Computed values

* Hf4CoIr3Sb4 (P-43m), +3% strain applied along the [111] axis: PBEsol me* 1.84 m_e
* rhombohedral perovskite BiAlO3: PBE me* 0.41 m_e
* Cd2GeSiO6 (R3): r2SCAN me* 0.27 m_e
* Cd2SSe (P3m1), +2.25% (11-20) biaxial strain, out-of-plane dimension fixed: PBE+D3(BJ) me* 0.09 m_e
* InGa2Al2As5 (Cm), +2% strain applied along the [010] axis: r2SCAN me* 0.06 m_e
* Hf3SSe5 (R3), +1% biaxial strain in the (0001) plane, other dimensions held: LDA me* 0.50 m_e
* RbAuSe (Cmcm): PBE me* 0.82 m_e
* WS2 (P63/mmc), biaxial ε∥ = +1.2%, (0001) plane: PBE me* 0.55 m_e
* α-SnSe (Pnma), +1.5% uniaxial strain along [100]: rev-vdW-DF2 (remark: doubtful: the k-points may have missed a band edge, or a crossing of bands) me* 0.20 m_e
* AlP (R-3m), constrained to the GaP lattice: LDA me* 0.22 m_e
* HgZnS2 (Cm), +0.8% biaxial strain in the (001) plane: PBE me* 0.07 m_e
* KLiTaNbO6 (R3): PBEsol me* 1.23 m_e
* InAlP2 (R3m), biaxial ε∥ = -1%, (0001) plane: PBE (remark: doubtful) me* 0.38 m_e
* Sc2Ge2Te5 (P-3m1), biaxial ε∥ = -2%, (0001) plane: r²SCAN+rVV10 me* 0.57 m_e
* sulvanite-type Cu3TaS4: r2SCAN me* 1.20 m_e
* InGaAl3P5 (Imm2): PBEsol me* 0.36 m_e